First-principles data

MgCdZn2Te2S2 in Cm | optPBE-vdW | energy of mixing from MgCdZn2S4 and MgCdZn2Te4 in the Cm structure 55.40 meV/atom